DFT results

## orthorhombic YCu3Ga2 (No. 65)
GGA-PBEsol results
frequency of the lowest Γ-point optical mode (negative values denote imaginary frequencies): 80.58 cm-1
dimensionless electron–phonon coupling λ_el-ph: 0.350
electronic mean free path at T = 300 K: 9.714 nm

## orthorhombic Li3Ti3Ir3SnSi2 (No. 44), +1.5% biaxial strain in the (100) plane
GGA-PBEsol results
frequency of the lowest Γ-point optical mode (negative values denote imaginary frequencies): 97.38 cm-1

## cubic CdCoNiPb (No. 216)
SevenNet-0 (machine-learned potential) results
frequency of the lowest Γ-point optical mode (negative values denote imaginary frequencies): 85.50 cm-1

## Ba2HFI2 (P-4m2), on the lattice of Ba2HFBr2
GGA-PBEsol results
frequency of the lowest Γ-point optical mode (negative values denote imaginary frequencies): 74.15 cm-1
direction-averaged optical dielectric constant: 4.825
zero-frequency electronic refractive index (directional average): 2.197
n_e − n_o: 0.000